Simulation summary

r²SCAN+rVV10 gives Ir2Si(010) on β-W(100) a work of separation per unit area of 5.88 J m⁻², a shortest interatomic distance across the interface of 2.50 Å and a ΔΦ (Ir2Si relative to W) of 0.13 eV.